Computed values

tetragonal Mg2SnGeN4 (space group I-4, no. 82)
functional: r2SCAN
average volume per atom: 13 A^3/atom

triclinic GdBiTaV5O18 (space group P1, no. 1)
functional: HSE06
calculated VBM–CBM gap: 3.9 eV

Rb2HgSe2 (space group C2/m)
functional: r²SCAN+rVV10, from the elastic constants
polycrystalline longitudinal sound velocity: 1.98 km s⁻¹
vt (polycrystal): 1.02 km s⁻¹
elastic Debye temperature: 91 K

triclinic Mg9Ir2Te59O130 (space group P1, no. 1)
functional: HSE06
calculated VBM–CBM gap: 2.7 eV